Calculated properties

Within transition-state theory on rev-vdW-DF2//r2SCAN+rVV10 (no better than guessing on published processes), the initial uptake of tetrakis(dimethylamido)hafnium after the inhibitor HCOOH (100 Pa; a layer with a one-molecule gap in each cell wherever it stays) on bare W(110) vs. amorphous Si3N4 (4.3 nm⁻² NH2, 4.3 nm⁻² NH) (precursor partial pressure 10 Pa) (remark: this method missed its lab check on sticking probabilities; first steps on ideal surfaces, not a film's selectivity; one patch of a glass that a learned potential made; the slab has a lower form; this approach missed its lab check on selectivity; uptake on Si3N4 is rough; uptake on W(110) may be too high) is found to have a log10(R_W(110)/R_Si3N4) for uptake at 150 °C of -5.3.